According to r2SCAN, the cadmium zinc selenide Cd4ZnSe5 (space group I-4, #82) has an electron effective mass of 0.10 m0.
According to MACE-MPA-0 (machine-learned potential), antimony incorporated on the bismuth sublattice in rubidium indium bismuth hydride RbInBiH (space group R3m, #160) (1 out of 8) has a ΔE_sub of -0.23 eV.
According to r2SCAN+D3(BJ), a (11-20) slab of hafnium oxide Hf3O (space group P6_322, #182) (5.5 Å thin film) has a vacuum work function of 3.17 eV.
According to optB88-vdW, a neutral Zn-on-Y antisite (next to 2 Se, 3 Te and 1 Zn) in Y8ZnTe4Se3 (space group R-3m) (32-atom cell, from the pure elements) (remark: doubtful: it includes the strain energy of another functional's geometry) has an energy of formation of 1.96 eV.
According to PBEsol, the (10-10) surface of HfPd3Al2 (space group P-3m1) (7.7 Å film) has a calculated VBM–CBM gap of 0.00 eV.
According to HISS, cadmium incorporated on the manganese sublattice (site 2 of 2) in calcium manganese tin oxide CaMn2SnO6 (space group R3, #146) (1 out of 8) has a calculated width of the largest electronic gap close to E_F of 2.822 eV, a calculated HOMO-LUMO gap of 2.822 eV, a total magnetization of the cell of 27 μ_B and a highest spin moment of any atom of 4.367 μ_B.
According to PBEsol, Al substituting for Cd (site 2 of 2) in Cd2Zn3Te5 (space group Cm) (1 in 6) has a calculated width of the largest electronic gap close to E_F of 0.905 eV and a calculated HOMO-LUMO gap of 0.000 eV. In experiments on Cd0.4Zn0.6Te (alloy, zinc blende, F-43m), the optical gap is 1.7 eV (film, direct; thermally evaporated, annealed at 400 C in Ar, UV-VIS-NIR spectroscopy).
At the PBEsol level, a (100) slab of hafnium molybdenum germanide HfMoGe (space group Pnma, #62) (3.5 Å thin film) shows a near-Fermi-level density of states (DOS, window half-width ≈ 0.2 eV) of 1.012 states/eV per atom.
At the WC level, neutral carbon in an interstitial position in V-Mo compound VMo2 (space group I4/mmm, #139) (27 atoms per supercell) shows a near-Fermi-level density of states (DOS, window half-width ≈ 0.4 eV) of 0.584 states/eV per atom.
According to r2SCAN+D3(BJ)-ATM, a (010) slab of CaClO2Y (space group C2/m, #12) (7.9 Å thin film) has a surface energy σ of 0.95 J/m2.
According to HSE06, a (11-20) slab of C2InSiTi4 (space group P-6m2, #187) (7.7 Å thin film) has a near-Fermi-level density of states (DOS, window half-width ≈ 0.2 eV) of 0.308 states/eV per atom.
At the SevenNet-0 (machine-learned potential) level, the V-Cr-Co-Rh compound VCr2CoRh4 (space group I4/mmm, #139) shows a K_0 of 214 GPa.